Simulation summary

- rhombohedral Dy₃ErNa₄Se₈ (#166): r2SCAN+rVV10 hole effective mass in the ab plane 0.54 m_0, mh* (∥ c) 2.8 m_0
- SrCaPt2Zn (Imm2): DFT-r2SCAN ρ × λ (worst axis) 22.7 ×10⁻¹⁶ Ω m²
- monoclinic In₃Na₄O₈Pt (#12): DFT-r2SCAN net spin moment 0.00 Bohr magnetons per atom
- cubic CePa₃Rb₄S₁₂ (#229): r2SCAN+rVV10 D(EF) 0.34 per eV per atom
- monoclinic CaNa₂NpTe₄ (#10): DFT-HSE06 calculated min. direct gap 1.35 eV
- hexagonal La₅Pb₃S (#193): DFT-r2SCAN avg. Bader vol. (La) 25.9 Å3, avg. Bader vol. (Pb) 44.7 Å3, avg. Bader vol. (S) 26.0 Å3
- Y3Au2In2 (Cmmm): DFT-r2SCAN occupation n_4d per Y atom 2.1, normalized first moment of the occupied Y 4d projected density of states about EF -2.21 eV, occupation n_5d per Au atom 9.6, normalized first moment of the occupied Au 5d projected density of states about EF -5.15 eV, occupation n_5s per In atom 1.2, normalized first moment of the occupied In 5s projected density of states about EF -5.65 eV
- tetragonal BaCo₄P₄Y (#123): DFT-r2SCAN R(450 nm) 36 %, R(550 nm) 43 %, R(633 nm) 47 %, R(650 nm) 47 %
- tetragonal Hf₂Si₂Ta (#127): DFT-r2SCAN R(450 nm) 45 %, R(550 nm) 47 %, R(633 nm) 49 %, R(650 nm) 50 %
- trigonal CdCo₂F₆ (#162): r2SCAN+U antiferromagnetic transition temperature 11 K, T_ord (mean field) 19 K, Weiss temperature 15 K, total magnon bandwidth W_mag 6.4 meV, maximum magnon velocity 0.31 km/s, lowest magnon propagation speed 0.22 km/s
- monoclinic AsPdSe₄ (#10): r2SCAN+rVV10 C11 120 GPa, C12 40.6 GPa, C13 21.4 GPa, C22 116 GPa, C23 18.5 GPa, C33 39.8 GPa
- trigonal Ca₂In₆Rh (#164): DFT-r2SCAN volume-normalized absorption cross section of a small nanosphere in water (400–700 nm) 17 μm²/μm³, volume-normalized absorption cross section of a small nanosphere in water (700–1350 nm) 3.5 μm²/μm³
- monoclinic Ca₂Ga₂Zn₃ (#12): DFT-r2SCAN volume 19.9 A^3/atom
- Sc6CoIr5 (Cmmm): DFT-r2SCAN avg. Bader vol. (Sc) 9.6 Å3, avg. Bader vol. (Co) 17.5 Å3, avg. Bader vol. (Ir) 24.4 Å3
- monoclinic Ca₄FeGa₃O₁₀ (#14): r2SCAN+U occupation n_2p per O atom 5.2, O 2p-band center vs. VBM (occupied states) -2.49 eV
- monoclinic Ga₃Mo (#12): DFT-r2SCAN L* 77, a* value 0.00, b* (CIELAB color) -1, CIE 1976 a,b chroma 1